Computed values

* Mn2PbAl (P4/mmm): optB86b-vdW (remark: doubtful: the cells may differ in a second way, such as a distortion that only some of them made, so their differences needn't come from the stated change) magnetic moment 1.48 μB per atom
* monoclinic Nb₂InO₆ (C2/m, no. 12), under 16 GPa: r2SCAN longest Nb bond length in the first coordination shell 2.180 angstrom, (V − V_0)/V_0 -12.91 %